At the DFT (PBEsol) level, RbCsPtF6 (P312) shows a lowest ω_opt(Γ) (< 0 if imaginary) of -41.83 1/cm, an orientationally averaged electronic relative permittivity εr,∞ of 2.131, a n_avg (long-wavelength limit, mean over directions) of 1.460 and a signed birefringence (nε − nω) of -0.055. According to r2SCAN meta-GGA, ZnGa2SiN4 (I-42m) (on the lattice of ZnGa2GeN4) has a lowest ω_opt(Γ) (< 0 if imaginary) of 180.9 1/cm, an orientationally averaged electronic relative permittivity εr,∞ of 5.294, a n_avg (long-wavelength limit, mean over directions) of 2.301 and a signed birefringence (nε − nω) of -0.006. At the PET-MAD-S 1.6 (machine-learned potential) level, CaZnSi3 (I4mm) shows a lowest ω_opt(Γ) (< 0 if imaginary) of 73.28 1/cm. At the r2SCAN meta-GGA level, ZrAuAl (P6_3/mmc) (-3% uniaxial strain along [11-20]) shows a lowest ω_opt(Γ) (< 0 if imaginary) of -124.1 1/cm. According to PET-OMat-S (machine-learned potential), RuNiSn4 (R-3m) has a lowest ω_opt(Γ) (< 0 if imaginary) of 69.62 1/cm. At the r2SCAN meta-GGA level, Pd3Ge (Pm-3m) shows a lowest ω_opt(Γ) (< 0 if imaginary) of 49.83 1/cm. According to HSE06 hybrid DFT, Mo2Cr3Fe (R-3m) (at 4 GPa) has a lowest ω_opt(Γ) (< 0 if imaginary) of 112.8 1/cm. According to DFT (PBEsol), Cd4S3Se (Pmm2) has a lowest ω_opt(Γ) (< 0 if imaginary) of 40.66 1/cm, an average κL at 300 K of 8.874 W/m-K and a κl,avg (300 K, no isotope scattering) of 9.126 W/m-K. At the PET-OMat-S (machine-learned potential) level, VZn3 (P63/mmc) shows a lowest ω_opt(Γ) (< 0 if imaginary) of 93.92 1/cm. According to PET-MAD-S 1.6 (machine-learned potential), BaSrCuO2Se (I4/mmm) (+1% biaxial strain in the (001) plane) has a lowest ω_opt(Γ) (< 0 if imaginary) of 81.50 1/cm. At the r2SCAN meta-GGA level, TiCuAl2 (Imm2) (on the lattice of CoCuAl2) shows a lowest ω_opt(Γ) (< 0 if imaginary) of 204.4 1/cm. At the HSE06 hybrid DFT level, MoNiAl2 (Fm-3m) (+1% biaxial strain in the (001) plane) shows a lowest ω_opt(Γ) (< 0 if imaginary) of 188.3 1/cm. According to HSE06 hybrid DFT, NbIrTiAl (F-43m) (remark: not the ground state) has a lowest ω_opt(Γ) (< 0 if imaginary) of 169.9 1/cm. According to r2SCAN meta-GGA, SrAg2Sn3 (P6/mmm) has a lowest ω_opt(Γ) (< 0 if imaginary) of 17.47 1/cm. At the PET-OMAD-S (machine-learned potential) level, TaC (Cmcm) shows a lowest ω_opt(Γ) (< 0 if imaginary) of 113.9 1/cm. At the MACE-MPA-0 (machine-learned potential) level, RuAl2 (I4/mmm) shows a lowest ω_opt(Γ) (< 0 if imaginary) of 228.5 1/cm.